Q: What does PET-MAD-S 1.6 (machine-learned potential) give for SnMg3Se2Te2 [R3m]?
A: The volume is 25.0 Å3/atom.

Task: estimate the CHGNet 0.3.0 (machine-learned potential) result for intermetallic BaCoZnAl [R3m] (+4.5% biaxial strain in the (11-20) plane).
Answer: volume 24.4 Å3/atom